First-principles data

Task: estimate the BEEF-vdW result for Ta4CN3 [P2/m].
Answer: calculated band gap 0.00 eV

Task: estimate the HSE06 hybrid DFT result for SrCa$_{3}$Cu [Pm-3m].
Answer: calculated band gap 0.00 eV

Experiment gives TaN (ε, hexagonal B35) a band gap of 0 eV (a metal, no gap).
Task: estimate the LDA (VWN) result for theta-TaN [P-6m2].
Answer: calculated band gap 0.00 eV

Task: estimate the HSEsol result for NbMoRuC [P-6m2].
Answer: calculated band gap 0.00 eV

Task: estimate the PBEsol+D3(BJ) result for LaO$_{2}$ [C2/m].
Answer: calculated band gap 3.27 eV

Task: estimate the HISS result for La4RuIrAg2 [Pm].
Answer: calculated band gap 0.00 eV

Q: What does HISS+SOC give for Pd$_{2}$Se$_{2}$IBr$_{3}$ [Pm] (same cell size and shape as Pd$_{2}$Te$_{2}$IBr$_{3}$)?
A: The calculated band gap is 0.51 eV.

Q: What does HSE06 hybrid DFT give for HfNb2C2 [C2/m]?
A: The calculated band gap is 0.00 eV.

Q: What does HSE06 hybrid DFT give for GaAl$_{2}$NP$_{2}$ [Imm2] (P = 4.5 GPa)?
A: The calculated band gap is 1.34 eV.

Q: What does vdW-DF2 give for VMoSi$_{3}$Ge [Cm]?
A: The calculated band gap is 0.00 eV.

Task: estimate the HSE06 hybrid DFT result for Mg$_{6}$La$_{4}$AgAu [Fmm2].
Answer: calculated band gap 0.00 eV

Q: What does HSEsol give for Y$_{3}$NbRu$_{4}$ [P4/mmm]?
A: The calculated band gap is 0.00 eV.

Q: What does HSE06 hybrid DFT give for In$_{2}$AgZn [Pm]?
A: The calculated band gap is 0.00 eV.

Q: What does DFT-LDA give for TaNb$_{3}$Rh$_{4}$In$_{2}$ [Amm2]?
A: The calculated band gap is 0.00 eV.

Q: What does DFT (PBEsol) give for RuNi$_{2}$Ge$_{3}$ [P4/mmm]?
A: The calculated band gap is 0.00 eV.

Q: What does M11 give for NaLi2As [R3m] (on the lattice of NaLi2P)?
A: The calculated band gap is 4.63 eV.

Task: estimate the r2SCAN meta-GGA result for InGeGaTe3 [I4mm] (+2% biaxial strain in the (100) plane, other dimensions held).
Answer: calculated band gap 0.00 eV

Task: estimate the DFT (PBEsol) result for MgNiZn [Imma].
Answer: calculated band gap 0.00 eV

Q: What does HISS give for Fr3CsPt2H4 [Amm2] (-1.5% biaxial strain in the (100) plane)?
A: The calculated band gap is 2.29 eV.

Task: estimate the HSE06 hybrid DFT result for CsAg2CeCl6 [R3].
Answer: calculated band gap 3.82 eV

Task: estimate the revM11 result for rhombohedral Bi2Au3NaKCs [R3m].
Answer: calculated band gap 4.81 eV

Task: estimate the HSE06 hybrid DFT result for CsCN (cesium cyanide) [Pmmn].
Answer: calculated band gap 6.48 eV

Q: What does HSE06 hybrid DFT give for K$_{3}$Ag$_{3}$P$_{2}$ [R-3m]?
A: The calculated band gap is 1.80 eV.

Q: What does HSE06 hybrid DFT give for BaY$_{2}$O$_{4}$ (barium yttrium oxide) [Fd-3m]?
A: The calculated band gap is 4.85 eV.